CaCo2Si2 in I4/mmm by MVS => density of states within about 0.2 eV of the Fermi level 0.428 states/eV per atom
LaCaS2, thin (110)-oriented layer, ~12 Å slab cut parallel to {100} of the cubic parent structure, with Pb occupying the outermost Ca sites by WC => density of states within about 0.2 eV of the Fermi level 0.441 states/eV per atom
RhRuBaP2 in I-4m2 by TASK => density of states within about 0.2 eV of the Fermi level 0.244 states/eV per atom
Cr2MoNbC2(110) in P4mm, 8.6 Å thick by PBEsol => density of states within about 0.2 eV of the Fermi level 0.773 states/eV per atom
ScLaSe2(11-20) in R-3m, 11.9 Å thick by PBEsol => density of states within about 0.2 eV of the Fermi level 0.552 states/eV per atom
La4Ca3(101) in I4/mmm, 7.4 Å thick by PBEsol (remark: doubtful) => density of states within about 0.2 eV of the Fermi level 1.612 states/eV per atom
PdRuYLa in F-43m by r2SCAN+SOC => density of states within about 0.2 eV of the Fermi level 0.558 states/eV per atom, mean Fermi velocity 3.845 10⁵ m/s
AlCuRhSc(110) in F-43m, 6.5 Å thick by HISS => density of states within about 0.2 eV of the Fermi level 0.460 states/eV per atom
Rh5Ti4Mg in P4/mmm by HSE06 => density of states within about 0.2 eV of the Fermi level 0.624 states/eV per atom
Fe2SrNAs(100) in Cmcm, 5.8 Å thick by PBEsol => density of states within about 0.2 eV of the Fermi level 1.012 states/eV per atom, spin polarisation near the Fermi level -36.13 %, largest spin moment on one atom 0.823 μB
AlGaGe, thin (110)-oriented layer, slab thickness of about 11 Å, indexed in the ordered cell, Al atoms nearest the surface replaced with Cd by r2SCAN => density of states within about 0.2 eV of the Fermi level 0.336 states/eV per atom
Fe3Pt2, (001) film, about 9 Å thick ({100} on the underlying cubic axes), with Mn for the outermost Fe by LDA => density of states within about 0.2 eV of the Fermi level 1.123 states/eV per atom, spin polarisation near the Fermi level -34.07 %, largest spin moment on one atom 3.575 μB
Al3PdSc3Si2(10-10) in P-62m, 11.4 Å thick by PBEsol => density of states within about 0.2 eV of the Fermi level 0.337 states/eV per atom
Ni2Sc2Si(010) in C2/c, 10.0 Å thick by HSE06 => density of states within about 0.2 eV of the Fermi level 0.466 states/eV per atom
MgZr3Co2 in P4/mmm, (101) surface, 11.8 Å film by r2SCAN => density of states within about 0.2 eV of the Fermi level 0.700 states/eV per atom, spin polarisation near the Fermi level 26.02 %, largest spin moment on one atom 1.289 μB
VTaN(11-20) in P3m1, 4.5 Å thick by HSE06 => density of states within about 0.2 eV of the Fermi level 0.338 states/eV per atom
Ca2Pt2Cd in Immm, (010) surface, 5.8 Å film by r2SCAN => density of states within about 0.2 eV of the Fermi level 0.337 states/eV per atom
Al2LaBaGe2(11-20) in P-3m1, 6.4 Å thick by r2SCAN => density of states within about 0.2 eV of the Fermi level 0.574 states/eV per atom
Al2MnCr(110) in P4mm, 8.2 Å thick by r2SCAN+rVV10 => density of states within about 0.2 eV of the Fermi level 0.479 states/eV per atom
SnAu3In(100) in Pmmn, 7.4 Å thick by LDA => density of states within about 0.2 eV of the Fermi level 0.390 states/eV per atom
InAgAu(001) in P4/nmm, 8.7 Å thick by HSE06 => density of states within about 0.2 eV of the Fermi level 0.257 states/eV per atom
YPd6Zn5 in Cmmm, (010) surface, 18.5 Å film by PBEsol => density of states within about 0.2 eV of the Fermi level 0.417 states/eV per atom
CoRh2Ir8(001) in C2/m, 5.8 Å thick by PBEsol => density of states within about 0.2 eV of the Fermi level 1.666 states/eV per atom, largest spin moment on one atom 0.000 μB
Nb2CSe2 in R-3m, free-standing 2D crystal, 3 layers thick by r2SCAN+rVV10 => density of states within about 0.2 eV of the Fermi level 0.231 states/eV per atom